Calculated properties

FeCrF6 in R-3
functional: r²SCAN+U
me* (DOS): 9.9 mₑ
effective density of states in the conduction band at 300 K: 7.8e+20 cm⁻³
energy offset of the next same-spin conduction band: 0.00 eV
separation between Ec↑ and Ec↓: 2.51 eV
hole mass: 12 mₑ
effective hole mass for density of states calculations: 18 mₑ